cleavage reaction N2H4(a) → 2 NH2(a) on the CO-covered Ir(111) facet (7.8 CO per square nanometre), 1.03 nm² cell / harmonic transition-state theory on RPBE//rev-vdW-DF2 (remark: the layer rearranges into a higher form than its reference, and a lower one may exist; any barrier to entering the layer is left out; the saddle is mainly another motion than the bond's breaking) / log10 of the probability of reaction per impinging gas molecule at 300 °C, provided the layer does not block it -9.6
the reaction Rh(EtCp)(cod)* → Rh(EtCp)* + cod* on Rh(111) precovered with 10.2 H per nm², 1.57 nm² cell, cod: 1,5-cyclooctadiene / harmonic transition-state theory on r2SCAN+rVV10//rev-vdW-DF2 (remark: the same calculation in rev-vdW-DF2 missed its lab check on clean surfaces' barriers; any barrier to entering the layer is left out; DFT didn't follow the whole path; the slab's lower magnetic state isn't used; may be too fast, as any rise to the separated fragments isn't counted) / log10 of the probability of reaction per impinging gas molecule at 300 °C, provided the layer does not block it -1.1